First-principles data

Ir (space group Fm-3m, no. 225), vacancy-trapped fluorine, F next to 9 Ir, including the vacancy's formation, F taken from HF with release of H2 by PBEsol on rescaled r²SCAN geometries (remark: not checked against measurements) => solution energy (without zero-point energy) 4.83 eV, solution energy (with zero-point energy from r2SCAN) 4.76 eV
NbC (space group Fm-3m, no. 225), substitutional Co on the Nb site, rich limits set by the pure elements or spontaneous vacancies, ignoring other compounds by optB86b-vdW on r²SCAN geometries (remark: not checked against measurements) => solution energy (Nb-rich, Co from bulk Co) 2.61 eV, solution energy (C-rich, Co from bulk Co) 2.48 eV
ScAl (space group Pm-3m, no. 221), O bound to the Al vacancy, O next to 1 Al and 4 Sc, including the vacancy's formation, O taken from O2 gas, removed Al referred to the pure element by r2SCAN (remark: not checked against measurements) => solution energy (without zero-point energy) -4.11 eV, solution energy (with zero-point energy) -4.08 eV
Mo atom dissolved interstitially in amorphous Al2O3, charge +2, Fermi level at mid-gap, mean over cells' lowest sites by DD-PBE0 on r²SCAN geometries (remark: not checked against measurements; a learned potential made the glass; the glass settled further in some cells; this method may prefer other sites) => solution energy (against a free Mo atom) -3.67 eV
porous carbon-doped oxide (SiCOH) with a methyl-to-silicon ratio of 2:3 (Si27C18O45H54 supercell), one NH3 molecule, at one cell's lowest site, centred 2.47 Å from the nearest atom of the undisturbed glass, closest contact H to O 2.39 Å by r²SCAN+rVV10 (remark: not checked against measurements; the glass is a bond-switching model) => solution energy (from the free gas, negative if bound) -0.38 eV, zero-point correction to the solution energy 0.05 eV
interstitial metal atom, Sb, in organosilicate low-k dielectric (SiCOH) with [CH3]/[Si] = 2/3, charge +2, Fermi level at mid-gap, mean over cells' lowest sites by HSE06 on r²SCAN geometries (remark: not checked against measurements; the glass is a bond-switching model) => solution energy (against a free Sb atom) 2.71 eV
Ta2N (space group P-31m, no. 162), substitutional Ni on the Ta site by optB86b-vdW on r²SCAN geometries (remark: not checked against measurements) => solution energy (against bulk Ni and bulk Ta) 2.18 eV
NiAl (space group Pm-3m, no. 221), Cl bound to the Ni vacancy, Cl next to 8 Al and 6 Ni, including the vacancy's formation, Cl taken from Cl2 gas, removed Ni referred to the pure element by r2SCAN (remark: not checked against measurements) => solution energy (without zero-point energy) 3.76 eV, solution energy (with zero-point energy) 3.77 eV
TaC (space group Fm-3m, no. 225), Ag interstitial by PBEsol on r²SCAN geometries (remark: not checked against measurements; it pushes an atom of C off its site) => solution energy (against bulk Ag) 10.42 eV
a-SiO2 after densification, one Ar atom, at one cell's lowest site, centred 2.76 Å from the nearest atom of the undisturbed glass, closest contact Ar to O 2.88 Å by rev-vdW-DF2 on r²SCAN+rVV10 geometries (remark: not checked against measurements; the glass is a bond-switching model) => solution energy (from the free gas, negative if bound) 0.18 eV
organosilicate glass (SiCOH) with one methyl group to each Si (modelled as Si22C22O33H66), one H2 molecule, at one cell's lowest site, centred 2.7 Å from the nearest atom of the undisturbed glass, closest contact H to H 2.54 Å by r²SCAN on r²SCAN+rVV10 geometries (remark: not checked against measurements; the glass is a bond-switching model) => solution energy (from the free gas, negative if bound) -0.03 eV
glassy AlN, one H2 molecule, at one cell's lowest site, centred 2.04 Å from the nearest atom of the undisturbed glass, closest contact H to N 2.19 Å by r²SCAN on r²SCAN+rVV10 geometries (remark: not checked against measurements; a learned potential made the glass; bonds of the glass change; for the intact gas, which may also react with the glass) => solution energy (from the free gas, negative if bound) 0.42 eV
TaN (space group P-62m, no. 189), O interstitial, most stable site, O next to 4 Ta and 6 N, O taken from O2 gas by RPBE on rescaled r²SCAN geometries (remark: not checked against measurements) => solution energy (without zero-point energy) -1.66 eV, solution energy (with zero-point energy from r2SCAN) -1.58 eV
an extra In atom in amorphous Ru50Ta50, relaxed from the largest voids, mean over sites by r2SCAN (remark: not checked against measurements; a learned potential made the glass) => solution energy (against bulk In) 0.93 eV
Ti5Si3 (space group P63/mcm, no. 193), Mo interstitial by r2SCAN (remark: not checked against measurements; a lower, disordered structure isn't counted; it pushes an atom of Si off its site) => solution energy (against bulk Mo) 2.81 eV
an extra Zn atom in organosilicate glass (SiCOH) with one methyl group to three Si, charge +1, Fermi level at mid-gap, mean over cells' lowest sites by PBEsol on r²SCAN geometries (remark: not checked against measurements; the glass is a bond-switching model) => solution energy (against bulk Zn) 2.61 eV, solution energy (against a free Zn atom) 1.03 eV